DFT results

- MnZrO3 (space group R3c, no. 161): MS2 (remark: not the ground state) net magnetic moment 1.0 μB per atom
- FeCoPt(100) surface (space group Imm2, no. 44), 3.9 Å thick layer: RPBE net magnetic moment 1.8 μB per atom
- Cr2I5Br, 2D slab: DFT (r2SCAN) net magnetic moment 0.8 μB per atom
- Co2Pd(11-20) surface (space group P-3m1, no. 164), 6.4 Å thick layer: DFT (PBE) net magnetic moment 1.3 μB per atom
- CrSiTe3, 2D slab: rSCAN net magnetic moment 0.6 μB per atom
- Cu2Sb-type MnAlGe(100) surface, 9.7 Å thick layer: rev-vdW-DF2 net magnetic moment 0.8 μB per atom
- Fe2CoNi (space group P4/mmm, no. 123): BLYP net magnetic moment 1.9 μB per atom
- RuTiO4(010) surface (space group Cmmm, no. 65), 13.3 Å thick layer: DFT (PBE) net magnetic moment 0.2 μB per atom
- NiFe, (101) film, about 10 Å thick ({111} on the underlying cubic axes): DFT (PBE) net magnetic moment 1.6 μB per atom
- NiAg (space group P4/mmm, no. 123): DFT (PBE) net magnetic moment 0.2 μB per atom
- T′-Nd2CuO4 (space group I4/mmm, no. 139): DFT (r2SCAN) net magnetic moment 0.8 μB per atom
- K2RhF6, (10-10)-oriented film, approx. thickness 10 Å, Rb instead of the outermost K: DFT (PBEsol) net magnetic moment 0.1 μB per atom
- fcc Co(001) surface, 5.2 Å thick layer: DFT (PBEsol) net magnetic moment 1.8 μB per atom
- orthorhombic CrAs(100) surface, 8.4 Å thick layer: DFT (LDA) (remark: doubtful: the cells may differ in a second way, such as a distortion that only some of them made, so their differences needn't come from the stated change) net magnetic moment 1.3 μB per atom
- hexagonal GdCl3(0001) surface, 4.0 Å thick layer: DFT (r2SCAN) net magnetic moment 1.8 μB per atom
- MnBiInTe4 (space group R3m, no. 160), 2D slab, 2L: PBE+D3(BJ) net magnetic moment 0.7 μB per atom
- MgP2TiS6 (space group C2, no. 5): DFT (r2SCAN) (remark: not the ground state) net magnetic moment 0.2 μB per atom
- CoPt(001) surface (space group P2/m, no. 10), 6.5 Å thick layer: DFT (r2SCAN) net magnetic moment 1.2 μB per atom
- tetragonal Fe2As (space group P4/nmm), (100) surface, 7.3 Å film: DFT (PBE) net magnetic moment 1.6 μB per atom
- CoRu (space group P4/mmm), (110) surface, 3.6 Å film: DFT (PBEsol) (remark: doubtful) net magnetic moment 0.6 μB per atom
- Cu3Au-type MnPt3: DFT (PBE) net magnetic moment 1.0 μB per atom [measured: saturation moment per atom = 1.03 μB (Cu3Au type, 77 K)]
- LaCoNi4 (space group Cmmm, no. 65): DFT (PBEsol) net magnetic moment 0.4 μB per atom
- Cr2CN(0001) surface (space group P-3m1, no. 164), 8.1 Å thick layer: DFT (r2SCAN) net magnetic moment 0.9 μB per atom
- CoCu2(110) surface (space group I4/mmm, no. 139), 5.2 Å thick layer: DFT (r2SCAN) net magnetic moment 0.6 μB per atom